Calculated properties

We ran r²SCAN+rVV10 on an N atom (bonded to 3 H, and to Rh of the surface) of intact adsorbed NH3 on bare Rh(111) (coverage 1.01 per nm²) and found that its d(N–H) is 1.02 Å, its adsorbate–substrate bond distance d(N–Rh) is 2.13 Å and its z coordinate relative to the highest non-hydrogen atom of the slab without adsorbate is 2.2 Å.

When an N atom (in NH2; bonded to 2 H, and to Si of the surface; one of 2 alike) of reacted N2H4 (split into 2 × NH2 (on Si)) on pristine p(2×2)-reconstructed Si(100) with buckled dimers (adsorbed at an areal density of 0.85/nm²) is calculated with r²SCAN+rVV10 (remark: other products may be lower), the d(N–H) is 1.01 Å, the adsorbate–substrate bond distance d(N–Si) is 1.71 Å and the z coordinate relative to the highest non-hydrogen atom of the slab without adsorbate is 1.5 Å.

When an N atom (in C6H20InN3; bonded to H, 2 C and In; donating an H bond to O; one of 2 alike) of reacted In(NMe2)3 (turned into C6H20InN3 (with H2 from the slab, on O)) on α-cristobalite SiO2(101) with 4.9 single silanols per nm² (coverage 0.61 per nm²) is calculated with r²SCAN+rVV10 (remark: other products may be lower), the d(N–H) is 1.02 Å, the d(N–C) is 1.47 Å, the d(N–In) is 2.29 Å, the H···acceptor distance of the hydrogen bond donated to O is 2.12 Å and the z coordinate relative to the highest non-hydrogen atom of the slab without adsorbate is 1.5 Å.

We ran r²SCAN+rVV10 on a surface N atom (bonded to H and Si, and to Ti of the adsorbate; accepting an H bond from N; 0.1 Å above the adsorbate-free surface's top heavy atom) beside intact adsorbed TiI4 on (0001) face of beta-Si3N4 bearing 6.0 NH2 and 6.0 NH species per square nanometre (adsorbed at an areal density of 0.67/nm²) (remark: a bond of the surface opens) and found that its d(N–H) is 1.03 Å, its d(N–Si) is 1.75 Å, its surface–adsorbate N–Ti bond length is 1.92 Å and its H-to-acceptor distance in the hydrogen bond received from nitrogen is 1.92 Å.

When an N atom (bonded to H and 2 C, and to Co of the surface) of intact adsorbed pyrrole on bare (0001)-oriented cobalt surface (adsorbed at an areal density of 1.19/nm²) is calculated with r²SCAN+rVV10, the d(N–H) is 1.01 Å, the d(N–C) is 1.44 Å, the adsorbate–substrate bond distance d(N–Co) is 2.02 Å and the z coordinate relative to the highest non-hydrogen atom of the slab without adsorbate is 2.0 Å.

When an N atom (in H3N2; bonded to H and N, and to 2 Mo of the surface) of the adsorbed product of the step N2H4 → NHNH2* + H* (N2H4 dissociates at a bond to H) on O-covered Mo(110) (0.50 ML, threefold sites, 2×1) (adsorbed at an areal density of 0.89/nm²) is calculated with r²SCAN+rVV10 (remark: the product may have lower forms), the d(N–H) is 1.02 Å, the r(N-N) is 1.43 Å, the shortest N–Mo bond length to the surface is 2.12 Å, the distance from N to the farthest surface Mo atom bonded to it is 2.16 Å and the z coordinate relative to the highest non-hydrogen atom of the slab without adsorbate is 0.6 Å.

We ran r²SCAN+rVV10 on an N atom (in C11H24HfN3, which has no bond to the surface; bonded to H, 2 C and Hf) of reacted HfCp(NMe2)3 (turned into C11H24HfN3 (with H from the slab, with no bond to the surface)) on Ru(0001), with a full layer of H in fcc hollows (coverage 0.99 per nm²) (remark: other products may be lower) and found that its d(N–H) is 1.04 Å, its d(N–C) is 1.49 Å, its d(N–Hf) is 2.31 Å and its z coordinate relative to the highest non-hydrogen atom of the slab without adsorbate is 3.4 Å.

We ran r²SCAN+rVV10 on an N atom (in C8H25N4Sn; bonded to H, 2 C and Sn; donating an H bond to O) of reacted Sn(NMe2)4 (turned into C8H25N4Sn (with H from the slab, on Hf and O)) on (-111)-oriented monoclinic HfO2 after surface hydroxylation (2.3 × 10¹⁴ terminal and 2.3 × 10¹⁴ bridging OH groups/cm²) (adsorbed at an areal density of 0.76/nm²) (remark: other products may be lower) and found that its d(N–H) is 1.04 Å, its minimum N–C bond length is 1.47 Å, its longest N–C bond length is 1.48 Å, its d(N–Sn) is 2.47 Å, its H···acceptor distance of the hydrogen bond donated to O is 1.76 Å and its z coordinate relative to the highest non-hydrogen atom of the slab without adsorbate is 1.5 Å.

When an N atom (bonded to H, and to 2 Al and Ni of the surface) of intact adsorbed NH on bare NiAl(110) (coverage 1.08 per nm²) is calculated with r²SCAN+rVV10, the d(N–H) is 1.01 Å, the adsorbate–substrate bond distance d(N–Al) is 1.88 Å, the adsorbate–substrate bond distance d(N–Ni) is 1.96 Å and the z coordinate relative to the highest non-hydrogen atom of the slab without adsorbate is 1.1 Å.

We ran r²SCAN+rVV10 on an N atom (in C11H24HfN3; bonded to H, 2 C and Hf; donating an H bond to O) of reacted HfCp(NMe2)3 (turned into C11H24HfN3 (with H from the slab, on O)) on (-111)-oriented monoclinic ZrO2 after surface hydroxylation (4.5 × 10¹⁴ OH/cm² in bridging sites) (adsorbed at an areal density of 0.75/nm²) (remark: other products may be lower) and found that its d(N–H) is 1.05 Å, its d(N–C) is 1.47 Å, its d(N–Hf) is 2.42 Å, its H···acceptor distance of the hydrogen bond donated to O is 1.65 Å and its z coordinate relative to the highest non-hydrogen atom of the slab without adsorbate is 2.2 Å.

When a surface N atom (bonded to H and 3 Al; level with the adsorbate-free surface's top heavy atom) beside reacted HF (split into F (on Al) and H (on N)) on bare AlN(10-10) (coverage 1.08 per nm²) is calculated with r²SCAN+rVV10 (remark: other products may be lower), the d(N–H) is 1.02 Å, the minimum N–Al bond length is 1.88 Å and the longest N–Al bond length is 1.91 Å.

When an N atom (in C6H6N; bonded to H and C, and to 2 Al of the surface; donating 2 H bonds to O) of the adsorbed product of the step OH* + aniline → NHPh* + H2O on hydroxylated alpha-phase Al2O3 (0001) with 15.3 × 10¹⁴ bridging OH groups per cm² (adsorbed at an areal density of 0.73/nm²) is calculated with r²SCAN+rVV10 (remark: the product may have lower forms), the d(N–H) is 1.02 Å, the d(N–C) is 1.40 Å, the shortest N–Al bond length to the surface is 1.92 Å, the distance from N to the farthest surface Al atom bonded to it is 2.10 Å, the shortest donated H-bond distance d(H···O) is 2.07 Å and the z coordinate relative to the highest non-hydrogen atom of the slab without adsorbate is 0.2 Å.

We ran r²SCAN+rVV10 on an N atom (bonded to H and 2 C, and to Si of the surface) of intact adsorbed HNEt2 on bare NiSi(010), in the setting Pnma, whose b is the shortest axis (coverage 0.89 per nm²) (remark: the thin slab distorts; the surface is metastable, as it has a lower form) and found that its d(N–H) is 1.03 Å, its d(N–C) is 1.50 Å, its adsorbate–substrate bond distance d(N–Si) is 1.95 Å and its z coordinate relative to the highest non-hydrogen atom of the slab without adsorbate is 1.8 Å.

When an N atom (bonded to H and 2 Si, and to Ta of the surface) of intact adsorbed SiMe3(NHSiMe3) on bare cubic TaN(100), distorted (coverage 0.65 per nm²) is calculated with r²SCAN+rVV10 (remark: the thin slab distorts; the surface is metastable, as it has a lower form; at best metastable, as a reacted form is lower), the d(N–H) is 1.03 Å, the d(N–Si) is 1.80 Å, the adsorbate–substrate bond distance d(N–Ta) is 2.50 Å and the z coordinate relative to the highest non-hydrogen atom of the slab without adsorbate is 1.9 Å.

When a surface N atom (bonded to H and Ga, and to Si of the adsorbate; accepting an H bond from N, donating an H bond to N; 0.1 Å above the adsorbate-free surface's top heavy atom) beside the adsorbed product of the step N-H* + SiMe3(NMe2) → N-SiMe3* + HNMe2 on (10-10) surface of GaN with one NH2 group bound to each outermost gallium atom and one hydrogen atom to each outermost nitrogen atom (adsorbed at an areal density of 1.01/nm²) is calculated with r²SCAN+rVV10 (remark: the product may have lower forms), the d(N–H) is 1.02 Å, the d(N–Ga) is 1.89 Å, the surface–adsorbate N–Si bond length is 1.74 Å, the H-to-acceptor distance in the hydrogen bond received from nitrogen is 2.34 Å and the H···acceptor distance of the hydrogen bond donated to N is 2.39 Å.

When an N atom (bonded to H, C and N, and to Ti of the surface) of intact adsorbed benzotriazole on bare C54-phase TiSi2(001) (adsorbed at an areal density of 0.64/nm²) is calculated with r²SCAN+rVV10 (remark: the thin slab distorts; the surface is metastable, as it has a lower form), the d(N–H) is 1.02 Å, the d(N–C) is 1.43 Å, the r(N-N) is 1.51 Å, the adsorbate–substrate bond distance d(N–Ti) is 2.28 Å and the z coordinate relative to the highest non-hydrogen atom of the slab without adsorbate is 2.1 Å.

When an N atom (bonded to H and 2 Si) of gaseous hexamethyldisilazane (SiMe3(NHSiMe3)) (isolated molecule) is calculated with r²SCAN+rVV10, the d(N–H) is 1.01 Å and the d(N–Si) is 1.73 Å.

When an N atom (in C8H25N4Zr; bonded to H, 2 C and Zr) of reacted Zr(NMe2)4 (turned into C8H25N4Zr (with H from the slab, on Ga and O)) on a-InGaZnO4 functionalized with OH at 6.9 groups/nm² (adsorbed at an areal density of 0.86/nm²) is calculated with r²SCAN+rVV10 (remark: one small patch, and a learned potential made the glass; the surface is metastable, as it has a lower form; other products may be lower), the d(N–H) is 1.02 Å, the d(N–C) is 1.47 Å, the d(N–Zr) is 2.46 Å and the z coordinate relative to the highest non-hydrogen atom of the slab without adsorbate is 1.5 Å.

We ran r²SCAN+rVV10 on an N atom (bonded to H and 2 C) of gaseous di-sec-butylamine (HNsBu2) (isolated, in vacuum) and found that its d(N–H) is 1.01 Å, its minimum N–C bond length is 1.46 Å and its longest N–C bond length is 1.47 Å.

When an N atom (in C7H18NSi, which has no bond to the surface; bonded to H, 2 C and Si; donating an H bond to O) of reacted trimethyl(pyrrolidino)silane (turned into C7H18NSi (with H from the slab, with no bond to the surface)) on TiN(111) with a complete O monolayer at the would-be N positions and 1/3 ML of H bound to O (adsorbed at an areal density of 1.08/nm²) is calculated with r²SCAN+rVV10 (remark: an idealized termination; other products may be lower), the d(N–H) is 1.09 Å, the minimum N–C bond length is 1.51 Å, the longest N–C bond length is 1.52 Å, the d(N–Si) is 1.83 Å, the H···acceptor distance of the hydrogen bond donated to O is 1.50 Å and the z coordinate relative to the highest non-hydrogen atom of the slab without adsorbate is 2.5 Å.

When an N atom (bonded to H, C and N) of intact adsorbed 1,2,4-triazole on bare (111)-oriented copper surface (adsorbed at an areal density of 1.14/nm²) is calculated with r²SCAN+rVV10, the d(N–H) is 1.02 Å, the d(N–C) is 1.34 Å, the r(N-N) is 1.35 Å and the z coordinate relative to the highest non-hydrogen atom of the slab without adsorbate is 2.9 Å.